compound, symmetry, system, functional, remark, initial-state O 1s binding-energy shift from the perfect crystal (mean over 2 atoms 3.5 Å from the defect's centre) [eV], "initial-state O 1s binding-energy shift from the perfect crystal (one atom 3.9 Å from the defect's centre, the lower in value of 2 sorts there) [eV]", "initial-state O 1s binding-energy shift from the perfect crystal (one atom 3.9 Å from the defect's centre, the higher in value of 2 sorts there) [eV]"
monoclinic HfO2, P21/c, "Lu on Hf's site next to S on O's site, charge -1, on the O site with 3 Hf at 2.04 to 2.14 Å", r²SCAN, such values missed their lab check, -0.29, -0.39, -0.17